Calculated properties

tetragonal RhNiMnTa [I-4m2] by PET-OMat-S (machine-learned potential) => G_VRH 72.97 GPa, Young's modulus (Voigt–Reuss–Hill average) 191.5 GPa, Γ-point frequency of the computational cell's topmost phonon branch 233.3 1/cm, ν (Hill average) 0.312, longitudinal wave speed c_L in a polycrystal 4.753 km/s, aggregate shear-wave velocity V_S 2.482 km/s